transition-state theory on RPBE//r²SCAN+rVV10 predicts that the reaction SiH2CH3* + H* → SiH2* + CH4(g) (elimination from an adsorbed fragment; the group's CH3 leaves with the other site's H) at two bonded surface atoms (Ge-SiH2CH3 and Ge-H) on otherwise hydrogen-terminated Si(110) surface (A_cell = 1.25 nm²) (remark: not checked against measurements) has a log10 of the rate constant of crossing the barrier in s⁻¹ (from the start of the path, 400 °C) of -4.3, a log10 of the rate constant of crossing the barrier in s⁻¹ (from the start of the path, 600 °C) of -0.2, a log10 of the rate constant of crossing the barrier in s⁻¹ (from the start of the path, 800 °C) of 2.3 and a log10 of the rate constant of crossing the barrier in s⁻¹ (from the start of the path, 1000 °C) of 4.1.